| Crystal | System | Functional | Remark | Result |
|---|---|---|---|---|
| unsupported 8-cation-layer (001) slab cleaved from ferroelectric o-Hf0.5Zr0.5O2 (Pca21) | polar axis c, Hf and Zr in alternate planes, with 1 × (OH⁻ added on the positive face and H⁺ added on the negative face) per 26 Å² cell | r2SCAN on r2SCAN+rVV10 geometries | not checked against measurements | surface energy (mean of both faces, relative to the crystal and free H2O at 0 K) 1.28 J/m²; energy relative to the bulk monoclinic (P21/c) phase and free H2O at 0 K 320.1 meV per cation; energy of the crystal that it was cut from relative to the bulk monoclinic (P21/c) phase 55.3 meV per cation |
| unsupported 2-cation-layer (111) slab cleaved from ferroelectric o-HfO2 (Pca21) | polar axis c, with 4 H2O taken up on each face and 1 × (H⁺ taken off on the positive face and H⁺ added on the negative face) per 45 Å² cell | r2SCAN on r2SCAN+rVV10 geometries | not checked against measurements | surface energy (mean of both faces, relative to the crystal and free H2O at 0 K) -0.31 J/m²; energy relative to the bulk monoclinic (P21/c) phase and free H2O at 0 K -155.8 meV per cation; energy of the crystal that it was cut from relative to the bulk monoclinic (P21/c) phase 61.7 meV per cation; energy change from the bare film (per cell, taking up H2O, negative if favorable) -9.380 eV |
| a free-standing (110) film of 4 cation layers cut from non-polar orthorhombic (Pbcn) ZrO2 | indexed on a 5.0 × 5.6 × 5.2 Å cell, with 3 H2O taken up on each face per 39 Å² cell | LDA on r2SCAN+rVV10 geometries | the same calculation in r2SCAN+rVV10 missed its lab check; the Pbcn crystal isn't quite a minimum; it may have no barrier to the lower form; only metastable | surface energy (mean of both faces, relative to the crystal and free H2O at 0 K) -0.64 J/m²; energy change from the bare film (per H2O taken up, negative if favorable) -1.710 eV |